Simulation summary

Compound & Space group & Case & Method & Remark & Result \\
\hline
S5 Se5 Sn3 Zr2 & Cm, no. 8 & 2D sheet, 1 layer & r2SCAN+D3(BJ) & - & ionization potential 6.34 eV \\
LiFeO3 & P1 & Mn substituting for Fe (site 2 of 2), 1 in 6 & HSE06 hybrid DFT & not the ground state & theoretical maximum gap around the Fermi energy 1.601 eV; theoretical gap between the highest occupied and lowest unoccupied levels 1.601 eV; total magnetic moment per cell 17 μ_B; maximum local spin moment 2.665 μ_B \\
Ba2RuN2 & I4/mmm & neutral H interstitial, 25-atom cell & HSE06 hybrid DFT & - & theoretical gap between the highest occupied and lowest unoccupied levels 0.000 eV \\
C1 Ge1 Si2(010) slab & Cm, no. 8 & 8.3 Å film & HSE06 hybrid DFT & doubtful: this k-mesh is coarse for a metal & electron affinity (EA) 4.08 eV \\
SrOs2O6 & P-31m & (10-11) surface, 13.6 Å film & r2SCAN meta-GGA & - & workfunction 4.36 eV \\
Co3 Ge2 Zn2 & R$\bar{3}$m, no. 166 & Pd$_{\mathrm{Co}}$ (11-fold site), 1 in 12 & r2SCAN meta-GGA & - & D(E) averaged from about 0.4 eV below to about 0.4 eV above E$_F$ 0.596 states/eV per atom \\
Ca6 Ir1 Pd1 Sr2 & Fm$\bar{3}$m, no. 225 & V$_{\mathrm{Sr}}^{0}$, 30-atom cell & r2SCAN meta-GGA & - & mean outward NN displacement Δr around the defect -0.050 Å; max. displacement of host atoms 0.075 Å \\
Ca8Rh & Fm-3m & - & PET-OMat-S (machine-learned potential) & - & G$_{Hill}$ 8.55 GPa; Young's modulus (Voigt–Reuss–Hill average) 22.21 GPa; c$_{11}$ 25.06 GPa; c$_{12}$ 15.07 GPa; c$_{44}$ 12.25 GPa; polycrystalline Poisson's ratio ν (Hill average) 0.299 \\
Cd1 In1 P1 Se1(11$\bar{2}$0) slab & R3m, no. 160 & 8.4 Å film & r2SCAN+D4 & - & ionization potential 5.74 eV \\
Al2 Ir3 Ta1 & P4/mmm, no. 123 & Ga$_{\mathrm{Al}}$, 1 in 8 & r2SCAN meta-GGA & - & D(E) averaged from about 0.4 eV below to about 0.4 eV above E$_F$ 0.287 states/eV per atom \\
pyrite-type PdN$_2$ & Pa$\bar{3}$, no. 205 & H$_{\mathrm{i}}^{0}$, 48-atom cell, Pd-rich & rev-vdW-DF2 & doubtful: it includes the strain energy of another functional's geometry & defect formation enthalpy ΔH$_f$ 0.97 eV \\
F6 Ga1 Li1 Tl2(11$\bar{2}$0) slab & P$\bar{3}$m1, no. 164 & 11.7 Å film & r2SCAN meta-GGA & - & surface energy σ 0.15 J/m2 \\